Computed values

amorphous MoO3 with 4.1 × 10¹⁴ OH/cm² (model of Mo native oxide), reaction O-[C6H11]* + HfCl4 → O-HfCl3* + [C6H11]Cl at a full inhibitor layer of 3-hexyne (bound by hexyne + H* → C6H11*; 2.7 per nm²), less one molecule per cell,, surface cell area 1.46 nm², p = 10 Pa by transition-state theory on HSE06-D3(BJ)//r²SCAN+rVV10 (remark: not checked against measurements; a structure isn't fully relaxed; from a constrained structure, not a true saddle; one patch of a glass that a learned potential made; with estimated vibrations) → log10 of the net rate per site in s⁻¹, ignoring competing reactions (150 °C) -14.6, log10 of the net rate per site in s⁻¹, ignoring competing reactions (250 °C) -12.0, log10 of the net rate per site in s⁻¹, ignoring competing reactions (350 °C) -10.1
clean TiN (100) facet, reaction SiMe2(tBu)(NMe2) → SiMe2(tBu)* + NMe2* (SiMe2(tBu)(NMe2) = (tert-butyl)(dimethylamino)dimethylsilane), surface cell area 1.16 nm², p = 10 Pa by transition-state theory on optB88-vdW//r²SCAN+rVV10 (remark: r2SCAN+rVV10 missed its lab check on sticking probabilities; the product can fall back, so it assumes a further step that takes 1 s) → log10 of the net rate per site in s⁻¹, ignoring competing reactions (150 °C) -9.4, log10 of the net rate per site in s⁻¹, ignoring competing reactions (250 °C) -9.9, log10 of the net rate per site in s⁻¹, ignoring competing reactions (350 °C) -10.7, log10 of the net rate per site in s⁻¹, ignoring competing reactions (450 °C) -11.2
low-cristobalite SiO2(101) carrying 4.9 single (non-geminal) silanols per nm², reaction O-H* + Ru(EtCp)2 → O-Ru(EtCp)* + EtCpH (Ru(EtCp)2 = bis(ethylcyclopentadienyl)ruthenium) at a full inhibitor layer of (dimethylamino)trimethylsilane (bound by SiMe3(NMe2) + H* → SiC3H9* + C2H7N; 2.5 per nm²), surface cell area 1.63 nm², p = 10 Pa by transition-state theory on r²SCAN+rVV10 (remark: not checked against measurements; a higher saddle may lie on the way; with estimated vibrations) → log10 of the net rate per site in s⁻¹, ignoring competing reactions (150 °C) -40.8, log10 of the net rate per site in s⁻¹, ignoring competing reactions (250 °C) -33.7, log10 of the net rate per site in s⁻¹, ignoring competing reactions (350 °C) -28.8
amorphous Al2O3 with 7.2 OH per nm², reaction MoOF4 → MoOF3* + F* at a full inhibitor layer of (dimethylamino)trimethylsilane (bound by SiMe3(NMe2) + H* → SiC3H9* + C2H7N; 2.7 per nm²), less one molecule per cell,, 1.11 nm² cell, gas at 10 Pa by transition-state theory on rev-vdW-DF2//r²SCAN+rVV10 (remark: not checked against measurements; no saddle was found; one patch of a glass that a learned potential made; the product can fall back, so it assumes a further step that takes 1 s; the products lie above the transition state; the slab has a lower form; with estimated vibrations) → log10 of the net rate per site in s⁻¹, ignoring competing reactions (250 °C) -7.5, log10 of the net rate per site in s⁻¹, ignoring competing reactions (400 °C) -9.0, log10 of the net rate per site in s⁻¹, ignoring competing reactions (550 °C) -9.9
bare Ru(0001) slab, reaction Zr(NMe2)4 → Zr(NMe2)3* + NMe2* (Zr(NMe2)4 = tetrakis(dimethylamido)zirconium), surface cell area 1.01 nm², p = 10 Pa by transition-state theory on r²SCAN+rVV10 (remark: this method missed its lab check on sticking probabilities; crowded by its periodic images; the product can fall back, so it assumes a further step that takes 1 s; with estimated vibrations) → log10 of the net rate per site in s⁻¹, ignoring competing reactions (150 °C) 0.7, log10 of the net rate per site in s⁻¹, ignoring competing reactions (250 °C) 0.5, log10 of the net rate per site in s⁻¹, ignoring competing reactions (350 °C) 0.4, log10 of the net rate per site in s⁻¹, ignoring competing reactions (450 °C) 0.3
amorphous Si3N4 with 4.3 NH2 and 4.3 NH per 100 Å² of surface, reaction [C6H3N3]H* + RuO4 → [C6H3N3]ORuO2(OH)* at a full inhibitor layer of benzotriazole (bound by benzotriazole + NH2* → C6H4N3* + NH3; 3.4 per nm²), surface cell area 1.16 nm², p = 10 Pa by transition-state theory on HSE06-D3(BJ)//r²SCAN+rVV10 (remark: not checked against measurements; its edge-sharing tetrahedra may be unusually reactive; one patch of a glass that a learned potential made; the slab has a lower form; with estimated vibrations) → log10 of the net rate per site in s⁻¹, ignoring competing reactions (150 °C) -2.3, log10 of the net rate per site in s⁻¹, ignoring competing reactions (250 °C) -1.8, log10 of the net rate per site in s⁻¹, ignoring competing reactions (350 °C) -1.4
bare W(110) slab, reaction [C2H6N]* + HfCl4 → Cl* + [C2H6N]HfCl3 at a full inhibitor layer of tris(dimethylamino)(methyl)silane (bound by SiMe(NMe2)3 → SiC5H15N2* + C2H6N*; 1.3 per nm²), surface cell area 1.48 nm², p = 10 Pa by transition-state theory on optB88-vdW//r²SCAN+rVV10 (remark: not checked against measurements; an unconfirmed saddle; with estimated vibrations) → log10 of the net rate per site in s⁻¹, ignoring competing reactions (150 °C) -14.5, log10 of the net rate per site in s⁻¹, ignoring competing reactions (250 °C) -12.0, log10 of the net rate per site in s⁻¹, ignoring competing reactions (350 °C) -10.3
bare Cu(111) slab, reaction HfCpCl3 → HfCl3* + C5H5* (HfCpCl3 = trichloro(cyclopentadienyl)hafnium) at a full inhibitor layer of aniline (bound by aniline → C6H6N* + ½ H2; 5.4 per nm²), surface cell area 1.48 nm², p = 10 Pa by transition-state theory on rev-vdW-DF2//r²SCAN+rVV10 (remark: not checked against measurements; a surface atom is drawn up, over an unknown barrier; from a constrained structure, not a true saddle; the final products' energy is unknown; with estimated vibrations) → log10 of the net rate per site in s⁻¹, ignoring competing reactions (150 °C) -35.7, log10 of the net rate per site in s⁻¹, ignoring competing reactions (250 °C) -29.1, log10 of the net rate per site in s⁻¹, ignoring competing reactions (350 °C) -24.6
a-InGaZnO4 with an OH site density of 6.9 sites/nm², reaction O-[C3H9Si]* + HfCl4 → O-HfCl3* + [C3H9Si]Cl at a full inhibitor layer of (dimethylamino)trimethylsilane (bound by SiMe3(NMe2) + H* → SiC3H9* + C2H7N; 3.4 per nm²), surface cell area 1.16 nm², p = 10 Pa by transition-state theory on r²SCAN+rVV10 (remark: not checked against measurements; one patch of a glass that a learned potential made; the slab has a lower form; with estimated vibrations) → log10 of the net rate per site in s⁻¹, ignoring competing reactions (150 °C) -20.0, log10 of the net rate per site in s⁻¹, ignoring competing reactions (250 °C) -16.6, log10 of the net rate per site in s⁻¹, ignoring competing reactions (350 °C) -14.3
amorphous HfO2 with 6.7 OH per nm², reaction C6H13S* + H* → HexSH at a full inhibitor layer of hexanethiol (bound by HexSH + OH* → C6H13S* + H2O; 4.2 per nm²), 1.19 nm² cell by transition-state theory on r²SCAN+rVV10 (remark: this method missed its lab check on layers' densities and losses; one patch of a glass that a learned potential made; the loss may only thin the layer) → log10 of the net rate per site in s⁻¹, ignoring competing reactions (150 °C) 4.8, log10 of the net rate per site in s⁻¹, ignoring competing reactions (250 °C) 7.5, log10 of the net rate per site in s⁻¹, ignoring competing reactions (350 °C) 9.3, log10 of the net rate per site in s⁻¹, ignoring competing reactions (450 °C) 10.4
bare Mo(110) slab, reaction HBpin → B(pin)* + H* (HBpin = pinacolborane), surface cell area 1.12 nm², p = 10 Pa by transition-state theory on r²SCAN+rVV10 (remark: this method missed its lab check on sticking probabilities; assumes that the H is carried off) → log10 of the net rate per site in s⁻¹, ignoring competing reactions (150 °C) 4.4, log10 of the net rate per site in s⁻¹, ignoring competing reactions (250 °C) 4.3, log10 of the net rate per site in s⁻¹, ignoring competing reactions (350 °C) 4.3, log10 of the net rate per site in s⁻¹, ignoring competing reactions (450 °C) 4.2
amorphous Si2N2O substrate exposing 1.7 NH2, 3.4 OH and 3.4 NH sites per square nanometer, reaction N-H* + Si3H8 → N-SiH(SiH3)2* + H2, surface cell area 1.18 nm², p = 10 Pa by transition-state theory on rev-vdW-DF2//r²SCAN+rVV10 (remark: this method missed its lab check on sticking probabilities; its edge-sharing tetrahedra may be unusually reactive; one patch of a glass that a learned potential made; the slab has a lower form; with estimated vibrations) → log10 of the net rate per site in s⁻¹, ignoring competing reactions (150 °C) -14.6, log10 of the net rate per site in s⁻¹, ignoring competing reactions (250 °C) -12.1, log10 of the net rate per site in s⁻¹, ignoring competing reactions (350 °C) -10.4, log10 of the net rate per site in s⁻¹, ignoring competing reactions (450 °C) -9.1